Within B2GP-PLYP-D3(BJ)//ωB97X-D3(BJ), F⁻ formation from gaseous SiF(OH) by electron-induced ion-pair dissociation, leaving Si(OH)⁺ (remark: not checked against measurements) is found to have a 0 K thermochemical threshold energy of 9.70 eV.
Within DFT-PBEsol, wurtzite AlN with 4.17% Sr and 4.17% Si on the cation sublattice (zero stress, one Al$_{44}$Sr$_2$Si$_2$N$_{48}$ special quasirandom structure (SQS), single-domain) (remark: the same calculation in r2SCAN+rVV10 missed its lab check) is found to have a piezoelectric charge coefficient (d33) of 6.3 pm/V, a piezoelectric charge coefficient (d31) of -2.6 pm/V, a piezoelectric charge coefficient (d15) of -3.9 pm/V and a film piezoelectric modulus d33,f under substrate clamping, along c of 4.67 pm/V.
Within DD-PBE0 on HSE06 geometries, F on O's site next to interstitial H in monoclinic HfO2 (space group P21/c) (charge -1, spin 1/2, on the O site with 3 Hf at a mean 2.08 Å, about C1 symmetry, nucleus: Hf with 7 O at 2.05 to 2.22 Å, 4.08 Å from the atom with the most spin) (remark: this charge is never the stable one) is found to have a net spin within the atom's Voronoi cell of 0.022 electrons.
Within r2SCAN+rVV10, an unsupported 8-cation-layer (110) slab cleaved from ferroelectric o-ZrO$_2$ (Pca21) (polar axis along c, 1 O per surface replaced by 2 Cl each, per 37 Å² cell) (remark: not checked against measurements) is found to have a (d_1,2 − d$_{bulk}$)/d$_{bulk}$ for cation planes numbered from the surface (mean over both sides of the slab) of -4.1 %, a (d_2,3 − d$_{bulk}$)/d$_{bulk}$ for cation planes numbered from the surface (mean over both sides of the slab) of 1.4 %, a (d_3,4 − d$_{bulk}$)/d$_{bulk}$ for cation planes numbered from the surface (mean over both sides of the slab) of 0.2 % and a (d_4,5 − d$_{bulk}$)/d$_{bulk}$ for cation planes numbered from the surface (mean over both sides of the slab) of 0.0 %.
Within DFT-r2SCAN, Cu_ad on fcc Cu(210) (larger supercell (180 sites), unreconstructed surface) (remark: this method missed its lab check; this ideal face wouldn't be stable in equilibrium) is found to have an activation energy for migration along [001] of 0.73 eV and a migration energy perpendicular to [001] of 0.88 eV.
an adlayer of MeCp on Ir(111) (1.61 nm² cell) was studied in RPBE//rev-vdW-DF2 (remark: not checked against measurements; a forced packing, past saturation), where its integral formation energy per adsorbate at 4.3 nm⁻², CH$_4$(g)/H$_2$(g) references equals 8.29 eV.
Within DFT-HSE06, a defect pair of a nitrogen vacancy and an interstitial hydrogen atom in beta-Si$_3$N$_4$ (charge -1, spin 1/2, on the N site with 3 Si at a mean 1.74 Å, about C1 symmetry, nucleus: Si with 3 N at 1.79 to 1.82 Å, 2.79 Å from the atom with the most spin) (remark: this charge is never the stable one; the isotropic part lacks core polarization) is found to have a smallest-magnitude principal value of the ²⁹Si hyperfine tensor of 22.9 MHz, an intermediate-magnitude principal value of the ²⁹Si hyperfine tensor of 54.1 MHz and a largest-magnitude principal value of the ²⁹Si hyperfine tensor of 61.4 MHz.
Within DFT-PBEsol, Os randomly substituted for Si in OsSi (space group Pm$\bar{3}$m) (12% of Si sites, equivalent to 6.1 per 100 total lattice sites) is found to have a typical Si–Si NN distance of 2.89 Å, a typical distance d(Si–Os) to the closest Os atom of 2.46 Å and a typical Os–Os NN distance of 2.75 Å.
Within r2SCAN-D4//ωB97X-D3(BJ), dissociative electron capture by gaseous SiHCl$_2$Br to give SiCl$_2$Br + H⁻ (remark: not checked against measurements) is found to have a 0 K thermochemical threshold energy of 2.94 eV.
The reaction Li(NH3)* + F* → Li vacancy + LiF(NH3)(g) at a top Li atom (originally bonded to 5 F) on LiF(100) (1.18 nm² cell) was studied in HSE06-D3(BJ)//r2SCAN+rVV10 (remark: not checked against measurements), where its energy to desorb the etch product equals 3.74 eV.
gaseous RhF(NH2) (name: amidofluororhodium) was studied in ωB97M-V//ωB97X-D3(BJ) (remark: a ground state's spin is unsure), where its change in anion energy upon geometry optimization from the neutral structure equals -0.11 eV.
Within r2SCAN + T-matrix and Boltzmann transport, silicon incorporated on the indium sublattice in ZnInGaO$_4$ (space group R3m) (ordered host, 1×10²⁰ defects per cm³ in charge state +1, excluding free-carrier scattering) (remark: this method missed its lab check on dopants that give free carriers; the defect's scattering is probably a little low; the real, disordered material conducts heat much less well) is found to have a mean defect-induced phonon scattering rate at 0.5 THz of 0.016 ns⁻¹, a mean defect-induced phonon scattering rate at 1 THz of 0.25 ns⁻¹, a mean defect-induced phonon scattering rate at 1.5 THz of 1.4 ns⁻¹, a mean defect-induced phonon scattering rate at 2 THz of 3.2 ns⁻¹, a mean defect-induced phonon scattering rate at 3 THz of 41 ns⁻¹ and a mean defect-induced phonon scattering rate at 4 THz of 75 ns⁻¹.